According to DFT-r2SCAN, K4AuI2Cl (P2/m) (remark: without LO-TO splitting) has a highest Γ-point phonon frequency of 141 cm^-1.
At the DFT-r2SCAN level, Fe5W3 intermetallic (R32) (remark: without LO-TO splitting) shows a highest Γ-point phonon frequency of 310 cm^-1.
According to DFT-PBEsol, strontium calcium sulfide (SrCa2S3) (P-3m1) (remark: without LO-TO splitting) has a highest Γ-point phonon frequency of 307 cm^-1.
At the DFT-r2SCAN level, indium rhodium fluoride (InRhF6) (R-3) (remark: without LO-TO splitting) shows a highest Γ-point phonon frequency of 603 cm^-1.
According to DFT-PBEsol, lanthanum yttriate (P-3m1) (at 7.5 GPa) (remark: without LO-TO splitting) has a highest Γ-point phonon frequency of 568 cm^-1.
According to SevenNet-l3i5 (machine-learned potential), TiOsAl2 intermetallic (F-43m) (remark: without LO-TO splitting) has a highest Γ-point phonon frequency of 360 cm^-1.
According to rVV10, mercury platinum chloride (HgPtCl6) (C2/m) (+3% uniaxial strain along [001]) (remark: without LO-TO splitting) has a highest Γ-point phonon frequency of 307 cm^-1.
At the HSE03+SOC level, NaLu2NbO6 (R3) (remark: without LO-TO splitting) shows a highest Γ-point phonon frequency of 716 cm^-1.